Simulation summary

1. InPd2Hf [P4/mmm]: r2SCAN a 3.367 Å, lattice parameter c 6.390 Å
2. MoSnSe3Te [P3m1]: r2SCAN+rVV10 a 3.601 Å, lattice parameter c 12.97 Å
3. In7Pt2Ca [I4/mmm]: r2SCAN a 4.631 Å, lattice parameter c 21.60 Å
4. PtI3 [C2/c]: r2SCAN a 6.978 Å, lattice parameter b 12.23 Å, lattice parameter c 13.45 Å
5. Sn3PbTe4 [Cmmm], As on the Te site (AsTe) (next to 2 Pb and 4 Sn), sublattice concentration 1/16: r2SCAN a 8.929 Å, lattice parameter b 12.77 Å, lattice parameter c 4.533 Å, doped-site bond distance d_avg, averaged over the 6 nearest neighbours 2.975 Å, ΔV/V (per-atom volumes) -2.033 %
6. Zn2HgS3 [R3m], Mg on the Zn site (MgZn) (site 1 of 2), sublattice concentration 1/8: r2SCAN a 3.932 Å, lattice parameter c 29.35 Å, doped-site bond distance d_avg, averaged over the 4 nearest neighbours 2.441 Å, ΔV/V (per-atom volumes) 1.304 %
7. Ir2RuW3 [P4/mmm]: r2SCAN a 2.767 Å, lattice parameter c 11.63 Å, mass density 19.34 g/cm³, mean nearest-neighbour (NN) spacing 2.742 Å, separation of the closest pair of atoms 2.731 Å
8. Al4Au3La2Ge [C222], Ga on the Al site (GaAl) (site 3 of 3), sublattice concentration 1/12: r2SCAN a 6.288 Å, lattice parameter b 6.316 Å, lattice parameter c 10.42 Å, doped-site bond distance d_avg, averaged over the 5 nearest neighbours 2.619 Å, ΔV/V (per-atom volumes) 0.051 %
9. MoTiN2 [P63/mmc], W on the Mo site (WMo), sublattice concentration 1/8: r2SCAN a 2.861 Å, lattice parameter c 11.13 Å, doped-site bond distance d_avg, averaged over the 6 nearest neighbours 2.136 Å, ΔV/V (per-atom volumes) 0.094 %
10. chalcopyrite-type CuPN2, As on the P site (AsP), sublattice concentration 1/10: r2SCAN a 4.475 Å, lattice parameter c 7.757 Å, doped-site bond distance d_avg, averaged over the 4 nearest neighbours 1.789 Å, ΔV/V (per-atom volumes) 1.488 %
11. ordered InP0.75Sb0.25 [R3m]: r2SCAN a 4.286 Å, lattice parameter c 42.19 Å
12. CoFeMn6 [P4/mmm], Ru on the Fe site (RuFe), sublattice concentration 1/4: PBEsol (remark: doubtful) a 4.951 Å, lattice parameter c 3.466 Å, doped-site bond distance d_avg, averaged over the 12 nearest neighbours 2.514 Å, ΔV/V (per-atom volumes) 1.536 %
13. Pt2PuSi2 [Cmme], Ga on the Si site (GaSi) (4-fold site), sublattice concentration 1/12: PBEsol (remark: not the ground state) a 5.872 Å, lattice parameter b 5.928 Å, lattice parameter c 9.862 Å, doped-site bond distance d_avg, averaged over the 4 nearest neighbours 2.489 Å, ΔV/V (per-atom volumes) 0.554 %
14. α-MoO3 [Pnma], Au on the Mo site (AuMo), doped with 12.5% gold: r2SCAN+rVV10 a 13.72 Å, lattice parameter b 3.738 Å, lattice parameter c 3.832 Å, doped-site bond distance d_avg, averaged over the 4 nearest neighbours 1.953 Å, ΔV/V (per-atom volumes) -0.661 %
15. BaNb2O6 [Pbam], Ge substituting for O (site 3 of 3), 4.17% Ge: r2SCAN a 6.055 Å, lattice parameter b 10.62 Å, lattice parameter c 3.990 Å, average distance from the dopant site to its nearest neighbor 1.961 Å, ΔV/V (per-atom volumes) 2.573 %
16. Mo2P3 [P-6m2], Se on the P site (SeP) (6-fold site), sublattice concentration 1/21: r2SCAN a 3.322 Å, lattice parameter c 8.228 Å, doped-site bond distance d_avg, averaged over the 6 nearest neighbours 2.526 Å, ΔV/V (per-atom volumes) 0.957 %
17. Sr2AlNbO6 [I4/m], As substituting for O (site 1 of 2), 1 in 24: PBEsol a 5.490 Å, lattice parameter c 8.153 Å, doped-site bond distance d_avg, averaged over the 2 nearest neighbours 2.352 Å, ΔV/V (per-atom volumes) 5.035 %
18. ScOF [Pnma]: HSE06 a 7.249 Å, lattice parameter b 3.417 Å, lattice parameter c 5.402 Å
19. PdTi2ZrO [I4/mcm], C on the O site (CO), sublattice concentration 1/6: r2SCAN a 5.649 Å, lattice parameter c 9.258 Å, doped-site bond distance d_avg, averaged over the 6 nearest neighbours 2.135 Å, ΔV/V (per-atom volumes) 0.712 %
20. Pt3RhNb [Cmcm]: r2SCAN a 3.920 Å, lattice parameter b 20.03 Å, lattice parameter c 3.889 Å, mass density 16.99 g/cm³, mean nearest-neighbour (NN) spacing 2.722 Å, separation of the closest pair of atoms 2.689 Å
21. Al3AgTi [P3m1]: r2SCAN a 4.331 Å, lattice parameter c 5.548 Å, mass density 4.361 g/cm³, mean nearest-neighbour (NN) spacing 2.631 Å, avg. distance from Ag to its 11 NNs 2.782 Å
22. Zn5MgSe4Te2 [P31m], As on the Se site (AsSe) (site 1 of 2), sublattice concentration 1/12: r2SCAN a 7.152 Å, lattice parameter c 6.835 Å, doped-site bond distance d_avg, averaged over the 4 nearest neighbours 2.430 Å, ΔV/V (per-atom volumes) -0.125 %
23. CuK2Sb [Cmcm]: r2SCAN a 10.53 Å, lattice parameter b 7.926 Å, lattice parameter c 6.231 Å
24. ordered HfSe1.75Te0.25 [P3m1], As on the Se site (AsSe) (site 6 of 7), sublattice concentration 1/21: r2SCAN+D3(BJ) a 3.772 Å, lattice parameter c 24.96 Å, doped-site bond distance d_avg, averaged over the 3 nearest neighbours 2.640 Å, ΔV/V (per-atom volumes) -0.978 %
25. NiCo2Pd [P3m1]: PBEsol a 2.563 Å, lattice parameter c 8.185 Å, mass density 10.09 g/cm³, mean nearest-neighbour (NN) spacing 2.448 Å, avg. distance from Pd to its 12 NNs 2.601 Å
26. Ga2PdLaSi [C2], In on the Si site (InSi), sublattice concentration 1/5: r2SCAN a 6.049 Å, lattice parameter b 10.65 Å, lattice parameter c 4.272 Å, doped-site bond distance d_avg, averaged over the 5 nearest neighbours 2.730 Å, ΔV/V (per-atom volumes) 2.735 %
27. Ba2Pd3Ga4Sn [C222], La substituting for Ba, 1 in 6: PBEsol a 6.227 Å, lattice parameter b 6.309 Å, lattice parameter c 10.82 Å, doped-site bond distance d_avg, averaged over the 17 nearest neighbours 3.421 Å, ΔV/V (per-atom volumes) -1.342 %
28. ZrAuIn [P63/mmc]: r2SCAN a 4.816 Å, lattice parameter c 6.107 Å, mass density 10.91 g/cm³, mean nearest-neighbour (NN) spacing 2.872 Å, separation of the closest pair of atoms 2.781 Å
29. rock salt CsF [Fm-3m]: PBEsol a 5.945 Å, mass density 4.801 g/cm³, mean nearest-neighbour (NN) spacing 2.973 Å, avg. distance from F to its 6 NNs 2.973 Å [measured: a = 6.01 Å (cF8), density 4.64 g/cm³ (single crystal)]
30. CaSi2 [I41/amd]: r2SCAN a 4.266 Å, lattice parameter c 13.50 Å [measured: a = 4.283, c = 13.52 Å (α-ThSi2 type, high-pressure high-temperature synthesised form, X-ray diffraction)]
31. VHf3S4Se4 [Pm], P on the Se site (P_Se) (site 3 of 4), doped with 12.5% phosphorus: r2SCAN+D3(BJ) a 5.899 Å, lattice parameter b 3.607 Å, lattice parameter c 12.48 Å, doped-site bond distance d_avg, averaged over the 3 nearest neighbours 2.402 Å, ΔV/V (per-atom volumes) -1.001 %
32. CdI2-type HfTe2, Y on the Hf site (YHf), sublattice concentration 1/9: r2SCAN+rVV10 a 4.011 Å, lattice parameter c 6.733 Å, doped-site bond distance d_avg, averaged over the 6 nearest neighbours 3.013 Å, ΔV/V (per-atom volumes) 1.381 %